bare C54-TiSi2(001), surface Ti atom (bonded to 8 Si, and to Cl and Ta of the adsorbate; level with the adsorbate-free surface's top heavy atom; one of 2 alike) beside reacted TaCl5 (split into Cl4Ta (on Si and Ti) and Cl (on Ti)), coverage 0.64 per nm² | r2SCAN ΔSCF on r2SCAN+rVV10 geometries (remark: its lab check passed, but had no case like this; the thin slab distorts; the surface is metastable, as it has a lower form; its calibration, in a metal, may not carry over; other products may be lower) | E_B(Ti 2p3/2) (E_F = 0, calibrated to one experimental line): 454.01 eV
bilayer of MoSSe (S-Mo-Se from the bottom) on WSe2 midway between AbA BcB and AbA CaC stacking, sites lettered from the bottom, anions in capitals, strained to a common lattice | optB86b-vdW (remark: not checked against measurements) | electrostatic potential jump from the vacuum below to the vacuum above: 610.8 mV
the reaction cyclo[C(CHCH3)CCHCHCH]* → cyclo[C(CCH3)CCHCHCH]* + H* on Si-terminated NiSi2(111) | rev-vdW-DF2 (remark: this method missed its lab check) | activation energy from the adsorbed reactant: 1.23 eV
low quartz (SiO2), nitrogen replacing oxygen next to a hydrogen interstitial (N_O–H_i), charge +1, spin 1/2, about C1 symmetry, nucleus: O with 2 Si at 1.59 to 1.63 Å, 2.64 Å from the atom with the most spin | PBEsol on HSE06 geometries | isotropic ¹⁷O hyperfine constant A_iso: -7.40 MHz | anisotropic part b of the ¹⁷O hyperfine interaction (A∥ = a_iso + 2b): -9.72 MHz | nuclear quadrupole coupling constant of ¹⁷O: -4.50 MHz | net unpaired spin inside the atomic Voronoi polyhedron: 0.058 electrons
an O vacancy with added Cl near the interface of amorphous HfO2 on amorphous InGaZn4O7, 0.6 Å into the amorphous InGaZn4O7 from interface 1 | HISS (remark: one site in one model; not checked against measurements) | energy gain on capture of a free Cl atom (positive if bound) without change of the charge state +1: 4.09 eV
2H-WS2 (monolayer, free-standing), defect: CH3_S | r2SCAN+rVV10 (remark: the same atoms are lower as another defect; a lower bound, as the guest's own compounds aren't counted; not checked against measurements) | E_f (q = 0), W-rich, μ_C from graphite and μ_H from H2 gas: 2.04 eV | E_f (q = 0), S-rich, μ_C from graphite and μ_H from H2 gas: 3.31 eV
an adatom of Pd on free-standing monolayer 1T-PtSe2 | rev-vdW-DF2 (remark: not checked against measurements) | binding energy of the free neutral atom to the sheet (positive if bound): 2.44 eV
cubic Nb [Im-3m], impurity-diffusion jump of one tin atom into a neighboring niobium vacancy, 2.86 Å jump with fractional vector 0.5, 0.5, 0.5 | LAK + a wind-force scattering model (remark: the same calculation in r2SCAN missed its lab check; its sign is often wrong in transition metals) | electron-wind coefficient K = Z*_wind ρ for current along the jump (negative for a push along the electron flow): 88 uOhm cm
tetragonal TiAl3 [I4/mmm], paired Al and Ti vacancies, D022 structure | PBEsol (remark: the same calculation in r2SCAN missed its lab check on diffusion in compounds; a lower path may exist) | migration barrier along c: 2.13 eV | defect formation energy plus migration barrier along the c axis, stoichiometric crystal at 300 °C: 5.60 eV
rhombohedral AlLaO3 [R-3c], lanthanum monovacancy (V_La), in its lowest form at each charge | DD-r2SCAN (remark: rough, as the host's stress is far from linear; the supercell may bias an open shell's anisotropy; not checked against measurements) | lowest principal value of the force dipole tensor at defect charge q = -1, Fermi level at the top of the valence band (positive when it dilates the crystal): -1.9 eV | second-largest principal value of the elastic dipole tensor P_ij at q = -1 with the Fermi level at the valence band edge (positive sign for expansion): 0.7 eV | largest principal value of the elastic dipole tensor in charge state -1 with the Fermi level at the VBM (positive for lattice expansion): 3.6 eV
the gas-phase dissociative electron attachment e⁻ + MoO2FCl → MoO2F + Cl⁻ | PBE0-D3(BJ)//ωB97X-D3(BJ) (remark: not checked against measurements) | minimum energy thermochemically required for the reaction at 0 K: 0.73 eV
amorphous Ga-Zn-O with Ga:Zn = 2:1, O atom (bonded to 3 Ga at 1.86 to 1.92 Å) (the 3rd highest in coupling of 3 such), defect-free, quenched sample 1 | r2SCAN with semicore states (remark: such values missed their lab check; a learned potential made the glass) | C_Q (e²qQ/h) of ¹⁷O: 5.18 MHz
a-Si3N4 surface bearing 4.3 NH2 groups and 4.3 NH groups per nm², HfCl4 adsorbed on a full inhibitor layer of trichloro(propyl)silane (bound by Si(nPr)Cl3 + H* → SiC3H7Cl2* + HCl; 2.6 per nm²), 1.16 nm² cell | HSE06-D3(BJ)//r2SCAN+rVV10 (remark: not checked against measurements; one patch of a glass that a learned potential made; the slab has a lower form) | adsorption energy for molecular (undissociated) adsorption, negative if favourable: -0.76 eV
H3PO4-promoted Si–N hydrolysis of the silicon nitride model cluster Si(NH2)2F-N(SiH3)2 in water, 3 further explicit waters, etchant at 1 mol/L, associative path | LC-ωPBE-D3(BJ)/SMD//B3LYP-D4 (remark: this method missed its lab check) | Gibbs free energy of association of the separated reactants into the reactant complex at 25 °C: 19.1 kJ mol⁻¹ | free energy of the Si–O bond-forming transition state TS1 relative to the isolated reactants at 25 °C: 23.6 kJ mol⁻¹ | Gibbs energy change from the separated reactants to the first intermediate (adduct) at 25 °C: 4.4 kJ mol⁻¹ | Gibbs free energy of the second intermediate (adduct) relative to the separated reactants at 25 °C: -15.7 kJ mol⁻¹ | G(TS3, H transfer) − G(isolated reactants) at 25 °C: -15.3 kJ mol⁻¹ | free energy of adduct intermediate IM3 with respect to the isolated reactants at 25 °C: -45.4 kJ mol⁻¹
(0001)-oriented GaN with an otherwise H-terminated surface and one Si in place of the nearest top atom of the same kind that is not bound to the reacting site, reaction NH3(g) + CH3* → NH2* + CH4(g) (exchange with a surface group; the molecule's H atom bonds to the surface group's C atom, and the rest of the molecule stays on the surface) at a surface Ga atom, H on three top atoms in four, a neighbouring Ga bears H, 1.05 nm² cell | rev-vdW-DF2//r2SCAN+rVV10 (remark: not checked against measurements) | E_a (relative to the adsorbed state): 1.42 eV | apparent activation energy (TS relative to the separated reactants): -0.30 eV | reverse activation energy from the adsorbed products: 0.21 eV
reaction step from Al(CH3)2* and RuCl2(CO)3* to Al(CH3)2Cl* and RuCl(CO)3* on the Ru(0001) facet | RPBE//rev-vdW-DF2 (remark: this method puts whole depositions too far uphill) | ΔE_rxn (species adsorbed separately): -0.07 eV
monoclinic HfO2 [P21/c], tantalum interstitial (Ta_i), charge +2, spin 1/2, about C1 symmetry, nucleus: Hf with 7 O at 2.11 to 2.24 Å and 1 Ta at 2.76 Å, 2.76 Å from the atom with the most spin | PBEsol on HSE06 geometries (remark: hardly checked against measurements for such a metal; the isotropic part lacks core polarization) | isotropic hyperfine coupling constant of ¹⁷⁷Hf: 41.7 MHz | dipolar ¹⁷⁷Hf hyperfine coupling constant T (A∥ = a_iso + 2T): 9.34 MHz
cubic Ir [Fm-3m], under a constant hydrostatic pressure of 4 GPa, in tension along [100], other stresses relaxed, stress and strain counted from the hydrostatic state | r2SCAN (remark: past the first instability in r2SCAN) | enthalpy per atom at 12.5% tensile strain relative to zero strain: 282.8 meV/atom | enthalpy per atom at 15% tensile strain relative to zero strain: 382.7 meV/atom | enthalpy per atom at 17.5% tensile strain relative to zero strain: 487.7 meV/atom | enthalpy per atom at 20% tensile strain relative to zero strain: 595.3 meV/atom | enthalpy per atom at 22.5% tensile strain relative to zero strain: 703.4 meV/atom | enthalpy per atom at 25% tensile strain relative to zero strain: 811.0 meV/atom
gaseous Al(iPr-amd)Cl2, iPr-amd: N,N'-diisopropylacetamidinate | PBE0-D3(BJ) | d(Al-N), central atom to ligand: 1.893 Å | d(Al-Cl), central atom to ligand: 2.111 Å | intrinsic atomic orbital (IAO) charge on the central Al: 1.05 e | Bader charge on the central Al: 2.46 e
S_Nb in NbSi2(10-12) (Si-terminated, site depth 3.3 Å), S relaxes off the site | r2SCAN+rVV10 on rescaled rev-vdW-DF2 geometries (remark: the same calculation in rev-vdW-DF2 missed its lab check on pure metals; metastable, as a structure with a displaced host atom lies lower) | substitution energy ΔE_sub (S reservoir: H2S gas minus H2, Nb reservoir: solid Nb): 3.99 eV | solute segregation energy (zero at the corresponding site 4.1 Å deep, negative where this site is more stable): -0.38 eV
amorphous In-Ga-Zn oxide (In:Ga:Zn = 1:3:2), Ga atom (bonded to 4 O; 3.37 Å from the defect) at an O vacancy holding one H (charge -1; as H on metal; the missing O was bonded to 1 Ga and 3 Zn; nearest metals Ga at 1.6 Å, Zn at 1.6 Å, Ga at 2.0 Å, Ga at 3.2 Å and Ga at 3.3 Å) | LAK on r2SCAN geometries (remark: such values missed their lab check; a learned potential made the glass; it may ionize in a larger cell; metals trap two of the electrons, and in HSE06 such forms are almost never as stable as charge +1) | nuclear quadrupole coupling constant C_Q of ⁷¹Ga: -11.8 MHz
dissociative electron attachment to gas-phase MoCl2Br3 yielding Br⁻ and MoCl2Br2 | ωB97M-V//ωB97X-D3(BJ) (remark: not checked against measurements) | minimum energy thermochemically required for the reaction at 0 K: -2.26 eV
slab of AlN(10-10) with one NH2 adsorbed at each top-layer Al site and one H at each top-layer N site, etch step *Al + *NH2 + HF(g) → *Al-F + NH3(g) (HF turning NH2 into NH3), 0.93 nm² cell | r2SCAN+rVV10 (remark: the saddle covers only a later part of the step; so low a frequency is only rough) | lower bound on the imaginary frequency of the transition state: 187 1/cm
the reaction CHOH* → CH* + OH* on Al/Ni-terminated NiAl(110) | rev-vdW-DF2 | C–O distance in the transition state, breaking bond: 1.89 Å | magnitude of the TS imaginary frequency with the slab atoms held fixed: 267 1/cm | q_ads(TS), net Bader charge: -1.06 e | ΔE_ZPE‡ for the forward reaction: -0.06 eV